Computed values

Q: What does SevenNet-l3i5 (machine-learned potential) give for Se substituting for S (3-fold site) in a sheet of Sc2S3 (1 in 21)?
A: The substitution energy is 0.3 eV.

Q: What does PET-OMat-S (machine-learned potential) give for substitutional Ag on the Pt site in RuPtNi2Al4 (P4/mmm) (1 in 4)?
A: The substitution energy is 2.3 eV.

Q: What does GGA-PBEsol give for substitutional Au on the Ag site in PtAg3 (Pm-3m) (1 in 24)?
A: The substitution energy is -0.1 eV.

Q: What does WC give for substitutional Li on the Mg site in RbNaMg2Bi2 (P4mm) (1 in 8) (remark: doubtful: it includes the strain energy of another functional's geometry)?
A: The substitution energy is 0.2 eV.

Task: estimate the GGA-PBEsol result for substitutional Au on the Cu site (site 5 of 5) in PtCu5 (Cm) (1 in 30).
Answer: substitution energy 0.2 eV

Q: What does r2SCAN+D4 give for Cs substituting for K (site 1 of 2) in RbK2BiI6 (R3) (1 in 8) (remark: doubtful: it includes the strain energy of another functional's geometry)?
A: The substitution energy is -0.2 eV.

Q: What does SevenNet-l3i5 (machine-learned potential) give for substitutional Sn on the Al site in Al2CS (P-4m2) (1 in 16)?
A: The substitution energy is 1.3 eV.

Q: What does r²SCAN give for substitutional Y on the Ag site in chalcopyrite silver indium telluride (1 in 8) (remark: doubtful)?
A: The substitution energy is -0.7 eV.

Task: estimate the r²SCAN result for S substituting for N in Ti2ZnN (P63/mmc) (1 in 8).
Answer: substitution energy 2.6 eV

Task: estimate the rVV10 result for substitutional S on the Se site (site 1 of 4) in ZrSn3Se8 (P-1) (1 in 16).
Answer: substitution energy -0.4 eV

Task: estimate the optB88-vdW result for Al substituting for Ge (site 7 of 7) in Pt5Ni3Ge7Si (Pm) (1 in 21) (remark: doubtful: it includes the strain energy of another functional's geometry).
Answer: substitution energy -1.0 eV

Task: estimate the r2SCAN+SOC result for substitutional Cl on the N site (site 1 of 2) in tetragonal Nb4N3 (1 in 15) (remark: doubtful: it includes the strain energy of another functional's geometry).
Answer: substitution energy 3.9 eV

Q: What does optB88-vdW give for Pb substituting for Ga in LaYPd5Ga2 (P4/mmm) (1 in 8) (remark: doubtful: it includes the strain energy of another functional's geometry)?
A: The substitution energy is 1.6 eV.

Task: estimate the AM05 result for substitutional Cl on the O site in a sheet of NiO2 (nickel dioxide) (1 in 24) (remark: doubtful: it includes the strain energy of another functional's geometry).
Answer: substitution energy 0.9 eV

Task: estimate the optB86b-vdW result for As substituting for Te (site 4 of 4) in Pb4SnSTe4 (Cm) (1 in 12) (remark: doubtful: it includes the strain energy of another functional's geometry).
Answer: substitution energy 1.1 eV

Q: What does optB88-vdW give for substitutional In on the Zn site in CaZn2GaAl (I-4m2) (1 in 10) (remark: doubtful: it includes the strain energy of another functional's geometry)?
A: The substitution energy is 0.3 eV.

Task: estimate the r²SCAN result for substitutional Zn on the Al site (site 2 of 4) in Al7P2As5 (I-4m2) (1 in 14).
Answer: substitution energy 1.6 eV

Task: estimate the HSE result for substitutional Cl on the Te site in zinc-blende beryllium telluride (1 in 27) (remark: doubtful: it includes the strain energy of another functional's geometry).
Answer: substitution energy 1.7 eV

Task: estimate the DFT-LDA result for substitutional S on the Se site (site 2 of 4) in TiMo3Se4Te4 (P3m1) (1 in 12) (remark: doubtful: it includes the strain energy of another functional's geometry).
Answer: substitution energy -0.5 eV

Task: estimate the AM05 result for substitutional Pt on the Pd site in Ca3PdAg2 (P4/mmm) (1 in 4) (remark: doubtful: it includes the strain energy of another functional's geometry).
Answer: substitution energy -0.4 eV

Q: What does r2SCAN+rVV10 give for Ba substituting for Ca in CaMgNi2In4 (Amm2) (1 in 4)?
A: The substitution energy is 0.6 eV.

Q: What does r²SCAN give for substitutional Al on the Pt site (11-fold site) in LaPt6Ge3Si (P-6m2) (1 in 18)?
A: The substitution energy is 0.8 eV.

Task: estimate the HSE result for Pd substituting for Al (next to 8 Al and 4 Ti) in TiAl2 (I41/amd) (1 in 16) (remark: doubtful: it includes the strain energy of another functional's geometry).
Answer: substitution energy -1.0 eV

Task: estimate the MACE-MPA-0 (machine-learned potential) result for substitutional Ga on the Ge site (site 2 of 7) in Sn3Ge7Si6 (Cm) (1 in 14).
Answer: substitution energy 0.1 eV